DFT results

Task: estimate the PBE result for monoclinic As1 Ga1 In1 P1 (space group Cm, No. 8) ((001) in-plane biaxial strain of -2.25%).
Answer: length of lattice vector a 13.39 Å, lattice parameter b 4.033 Å, c-axis lattice parameter 7.285 Å, ρ_calc 4.963 g/cm3, average nearest-neighbour interatomic distance 2.448 Å and shortest bond length from As to its first coordination sphere 2.447 Å

Q: What does PBE+D3(BJ) give for monoclinic tungsten zirconium sulfide (WZrS4) (space group C2/m, No. 12) (under 3 GPa pressure)?
A: The length of lattice vector a is 23.77 Å, the lattice parameter b is 3.274 Å, the c-axis lattice parameter is 5.806 Å, the ρ_calc is 6.122 g/cm3, the average nearest-neighbour interatomic distance is 2.432 Å and the mean Zr-site bond distance (CN = 6) is 2.530 Å.

Q: What does PBE give for CoZn2O3 (space group Cmc21) (no spin)?
A: The length of lattice vector a is 3.251 Å, the lattice parameter b is 16.46 Å, the c-axis lattice parameter is 5.185 Å, the ρ_calc is 5.689 g/cm3 and the average nearest-neighbour interatomic distance is 1.948 Å.

Task: estimate the r2SCAN result for orthorhombic scandium lead tantalum oxide (ScPb2TaO6) (space group Pmm2, No. 25).
Answer: length of lattice vector a 4.024 Å, lattice parameter b 8.140 Å, c-axis lattice parameter 4.218 Å, ρ_calc 8.850 g/cm3 and average nearest-neighbour interatomic distance 2.050 Å